DFT results

1. LiZnF3 in Cmcm: PBE0@PBE calculated smallest direct gap 7.782 eV
2. InGa3Al2N6 in P3m1, -2.25% biaxial strain in the (0001) plane, other dimensions held: PBEsol calculated smallest direct gap 1.004 eV
3. HfO₅W in Pmn2₁, P = 2.5 GPa: PBE0@PBE calculated smallest direct gap 3.224 eV
4. 2H-carborundum in P6₃mc: LDA calculated smallest direct gap 3.852 eV; vs observed: SiC (cubic, F-43m): smallest direct gap = 6.0 eV (300 K)